DFT results

Task: estimate the PW6B95-D3(BJ)//ωB97X-D3(BJ) result for the bimolecular oxidative-addition reaction between RhCl(CO)2(g) and H2S(g) producing RhH(SH)Cl(CO)2(g) (remark: the same calculation in ωB97M-V missed its lab check on activation energies).
Answer: activation enthalpy at 298 K (from separated reactants, singlet path) -28.9 kJ/mol

Task: estimate the PW6B95-D3(BJ)//ωB97X-D3(BJ) result for the gas-phase ligand exchange RhCl3 + Si(CH3)3(N(CH3)2) → Rh(N(CH3)2)Cl2 + SiCl(CH3)3 (remark: not checked against measurements; a ground state's spin is unsure).
Answer: activation enthalpy at 298 K (from separated reactants, triplet path) -49.7 kJ/mol